DFT results

## WMo₂ReS₈, two-dimensional structure, -2% uniaxial strain along a shortest lattice vector
GGA-PBEsol results
work function: 4.1 eV